Calculated properties

Compound & Symmetry & Case & Functional & Remark & Result \\
\hline
ZrTe & Fm-3m & - & rMS-RPBEl & - & ΔH$_f$ -0.52 eV atom⁻¹ \\
ordered HfSe$_{1.8}$Te$_{0.2}$ & No. 156 & biaxially strained by +2% in the (0001) plane, cell otherwise fixed & HSE06+D3(BJ) & - & computed E$_g$ 0.30 eV \\
zinc-blende MgSe & - & - & mBEEF & - & mean atomic volume 26.2 Å³/atom \\
C$_{10}$H$_{10}$F$_2$CdN$_6$O$_2$ & No. 2 & - & HSE06+D3(BJ) & doubtful: it includes the strain energy of another functional's geometry & ΔH$_f$ -0.37 eV atom⁻¹ \\
In$_4$LaCa & No. 216 & - & DFT-HSE06 & - & computed E$_g$ 0.00 eV \\
NiCoFe$_2$Ge$_8$ & No. 71 & biaxially strained by -1.6% in the (010) plane & SevenNet-0 (machine-learned potential) & - & strain energy 5.485 meV per atom; mean in-plane stress σ$_∥$ (positive = tensile) -3.314 GPa \\
AlFe$_4$Si$_3$ & No. 123 & biaxially strained by -2.4% in the (100) plane, cell otherwise fixed & DFT-r2SCAN & - & density of states N(E) averaged over approximately E$_F$ ± 0.2 eV 0.323 states/eV per atom; strain energy 25.84 meV per atom; mean in-plane stress σ$_∥$ (positive = tensile) -17.48 GPa \\
Cu$_4$TaMg & No. 216 & biaxially strained by +1.5% in the (001) plane & EAM (force field) & - & strain energy 2.109 meV per atom; mean in-plane stress σ$_∥$ (positive = tensile) 1.526 GPa \\